Calculated properties

According to hybrid DFT (HSE06), a neutral manganese-on-cadmium antisite defect in monoclinic CdMnSe2 in Cm, no. 8 (periodic cell with 32 atoms) has a calculated largest gap near E_F of 2.027 eV, a calculated gap between the highest occupied and lowest unoccupied levels of 2.027 eV, a net spin magnetization integrated over the cell of 5 μB and a largest local spin magnetic moment μ_spin of 4.415 μB.

At the hybrid DFT (HSE06) level, galena (lead sulphide) in Fm-3m, no. 225 shows a calculated direct gap E_g,dir of 0.976 eV. Experiment gives PbS (Fm-3m) a smallest direct gap of 0.41 eV (rocksalt, 300 K).

According to DFT (r2SCAN), rhombohedral GaBP2 in R3m, no. 160 (biaxially strained by +1.6% in the (0001) plane ({111} in cubic notation)) has a calculated largest gap near E_F of 0.909 eV and a calculated gap between the highest occupied and lowest unoccupied levels of 0.909 eV.

According to DFT (r2SCAN), a neutral silicon-site vacancy in rhombohedral Ru4Pb3Si in R3, no. 146 (periodic cell with 32 atoms) (remark: doubtful: the moment doesn't fit the electron count, so bands are partly filled on this k-mesh) has a calculated gap between the highest occupied and lowest unoccupied levels of 0.000 eV.

At the DFT (PBE) level, the (010) surface of CuAl3 in R-3m (8.4 Å film) (remark: doubtful) shows a near-Fermi-level density of states (DOS, window half-width ≈ 0.2 eV) of 0.347 states/eV per atom.

At the DFT (r2SCAN) level, a (001)-oriented orthorhombic HfPdSi surface in Pnma, no. 62 (film 3.8 angstroms in thickness) shows a calculated bandgap of 0.0 eV.

At the DFT (r2SCAN) level, a neutral native nitrogen interstitial in monoclinic ScAlN2 in Cm, no. 8 (periodic cell with 36 atoms) shows a largest atomic shift in the host crystal of 0.589 Å.

According to r2SCAN+rVV10, neutral lithium at an interstitial site in trigonal Sc2InN3 in P-3m1, no. 164 (48-atom cell, chemical potentials of the pure elements) has a formation energy E_f of 2.6 eV.